DFT results

1. ordered Rb₀.₅Na₀.₅O₄Br [R3m]: PBE+D3(BJ) electron effective mass 0.71 m_e